Computed values

compound & symmetry & method & result \\
\hline
Ba$_{5}$Nb$_{3}$O$_{3}$F$_{20}$ & No. 176 & DFT-r2SCAN & vibrational Helmholtz free energy at 50 K 49 meV atom⁻¹; vibrational Helmholtz free energy at 100 K 45 meV atom⁻¹; vibrational Helmholtz free energy at 200 K 31 meV atom⁻¹; vibrational Helmholtz free energy at 298 K 7 meV atom⁻¹; vibrational Helmholtz free energy at 600 K -106 meV atom⁻¹; vibrational Helmholtz free energy at 1000 K -313 meV atom⁻¹ \\
KNaSe & No. 62 & r²SCAN+rVV10 & E$_{f}$ -1.32 eV per atom \\